| Crystal | Case | Method | Remark | r(Si-H) [Å] | Δz above the uppermost heavy atom of the adsorbate-free surface [Å] |
|---|---|---|---|---|---|
| hydroxylated wurtzite ZnO(0001), with 5.6 bridging OH per nm² | Si atom (in H8NSi3; bonded to 2 H and N, and to O of the surface; Si-N 1.76 Å, Si-surface O 1.69 Å) of reacted trisilylamine (split into H8NSi3 (on O and Zn) and H (on Zn)), coverage 0.92 per nm² | r2SCAN+rVV10 | the slab has an unscreened polarization field; other products may be lower | 1.48 | 1.4 |